Simulation summary

| Compound | Space group | System | Theory | Remark | E_form [eV] |
|---|---|---|---|---|---|
| Ta6WMo | I4/mmm | neutral W_{Mo} center, 32-atom cell, μ_i = μ_i(pure element) | r2SCAN meta-GGA | - | 0.2 |
| TiNb2As | P1 | neutral V_{Ti} center, 32-atom cell, μ_i = μ_i(pure element) | DFT (PBEsol) | doubtful: it relaxed to a cell whose proportions differ from the given one's by over 8% | 2.8 |
| GaBP2 | Pmc2_1 | neutral Ga_{i} center, 32-atom cell, μ_i = μ_i(pure element) | DFT (PBEsol) | doubtful | 3.4 |
| RuRh2NiAl4 | Amm2 | neutral Ni_{Rh} center (site 1 of 2), 32-atom cell, μ_i = μ_i(pure element) | DFT-LDA | doubtful: it includes the strain energy of another functional's geometry | 1.2 |
| Ca2IrSi | R3m | neutral V_{Ir} center, 28-atom cell, μ_i = μ_i(pure element) | rSCAN | doubtful: it includes the strain energy of another functional's geometry | 2.4 |
| MgZr4Cu | P4/mmm | neutral Zr_{Cu} center, 24-atom cell, μ_i = μ_i(pure element) | HSE06 hybrid DFT | doubtful: it includes the strain energy of another functional's geometry | 2.0 |
| ZrTiCSe | P-6m2 | neutral V_{Se} center (next to 6 Zr), 32-atom cell, μ_i = μ_i(pure element) | r2SCAN meta-GGA | - | 3.7 |
| Sn3Ge2SiN8 | Cm | neutral Si_{Sn} center (4-fold site), 28-atom cell, μ_i = μ_i(pure element) | DFT (PBEsol) | doubtful: the cell isn't fully relaxed | -1.7 |